- CaPb3Ge2O8 (C2, #5): SevenNet-0 (machine-learned potential) (remark: doubtful: the cell and its end members may not have kept one structure) mixing energy relative to Ca2GeO4 and Pb2GeO4 in the Fddd structure 8.620 meV per atom